compound  space group  system  method  remark  isotropic component of the ¹⁷⁷Hf hyperfine tensor [MHz]  ¹⁷⁷Hf dipolar HFC A_dip (A∥ = A_iso + 2A_dip) [MHz]
monoclinic HfO2  -  nearest-neighbor Ti(Hf)–Li(i) pair, charge 0, spin 1/2, about C1 symmetry, nucleus: Hf with 7 O at 2.06 to 2.26 Å, 3.39 Å from the atom with the most spin  HSE06 hybrid DFT  hardly checked against measurements for such a metal; the isotropic part lacks core polarization  5.62  0.22
ZrHfO4  Pc  nearest-neighbor Y(Zr)–Y(Zr) pair, polar orthorhombic phase, Hf and Zr in alternate (001) planes, charge -1, spin 1/2, about C1 symmetry, nucleus: Hf with 7 O at 2.09 to 2.25 Å, 2.1 Å from the atom with the most spin  r²SCAN on HSE06 geometries  this charge is never the stable one; the isotropic part lacks core polarization  -18.9  -0.60